Simulation summary

trigonal TiHf2Sr3O9 [P-3m1, no. 164] was studied in r²SCAN + spin-orbit coupling, where its valence spin splitting equals 0.00 meV, its valence spin splitting coefficient α equals 0.00 eV Å, its conduction split off energy equals 0.090 eV, its conduction spin splitting equals 0.00 meV and its conduction spin splitting coefficient α equals 0.00 eV Å. orthorhombic ZnH4P2O4 [Pmma, no. 51] was studied in r²SCAN + spin-orbit coupling, where its valence spin splitting equals 0.00 meV, its valence spin splitting coefficient α equals 0.00 eV Å, its conduction spin splitting equals 0.00 meV and its conduction spin splitting coefficient α equals 0.00 eV Å. Within r²SCAN + spin-orbit coupling, rhombohedral UBi6O12 [R-3, no. 148] is found to have a valence spin splitting of 0.00 meV, a valence spin splitting coefficient α of 0.00 eV Å, a conduction spin splitting of 0.00 meV and a conduction spin splitting coefficient α of 0.00 eV Å. Within r²SCAN + spin-orbit coupling, TiS2 [R-3m] is found to have a valence spin splitting of 0.00 meV, a valence spin splitting coefficient α of 0.00 eV Å, a conduction spin splitting of 0.00 meV and a conduction spin splitting coefficient α of 0.00 eV Å. triclinic WNBr3 [P-1, no. 2] was studied in r²SCAN + spin-orbit coupling, where its valence spin splitting equals 0.00 meV, its valence spin splitting coefficient α equals 0.00 eV Å, its conduction spin splitting equals 0.00 meV and its conduction spin splitting coefficient α equals 0.00 eV Å. Within r²SCAN + spin-orbit coupling, orthorhombic AuYBaTe3 [Cmcm, no. 63] is found to have a valence spin splitting of 0.00 meV, a valence spin splitting coefficient α of 0.00 eV Å, a conduction spin splitting of 0.00 meV and a conduction spin splitting coefficient α of 0.00 eV Å. Within r²SCAN + spin-orbit coupling, orthorhombic BiK2F5 [Pnma, no. 62] is found to have a valence spin splitting of 0.00 meV, a valence spin splitting coefficient α of 0.00 eV Å, a conduction spin splitting of 0.00 meV and a conduction spin splitting coefficient α of 0.00 eV Å. Within r²SCAN + spin-orbit coupling, triclinic Rb2(C6HO4Cl2)2(C6H2O4Cl2)·6H2O [P-1, no. 2] is found to have a valence spin splitting of 0.00 meV, a valence spin splitting coefficient α of 0.00 eV Å, a conduction spin splitting of 0.00 meV and a conduction spin splitting coefficient α of 0.00 eV Å. monoclinic ScCsP2S7 [C2, no. 5] was studied in r²SCAN + spin-orbit coupling, where its valence spin splitting equals 0.00 meV and its conduction spin splitting equals 0.00 meV. orthorhombic InSeO3Cl [Pbca, no. 61] was studied in r²SCAN + spin-orbit coupling, where its valence spin splitting equals 0.00 meV, its valence spin splitting coefficient α equals 0.00 eV Å, its conduction spin splitting equals 0.00 meV and its conduction spin splitting coefficient α equals 0.00 eV Å. Rb2HgPb [Cmcm] was studied in r²SCAN + spin-orbit coupling, where its valence spin splitting equals 0.00 meV, its valence spin splitting coefficient α equals 0.00 eV Å, its conduction spin splitting equals 0.00 meV and its conduction spin splitting coefficient α equals 0.00 eV Å. Within r²SCAN + spin-orbit coupling, Na3GaP2 [Ibam] is found to have a valence spin splitting of 0.00 meV, a valence spin splitting coefficient α of 0.00 eV Å, a conduction spin splitting of 0.00 meV and a conduction spin splitting coefficient α of 0.00 eV Å.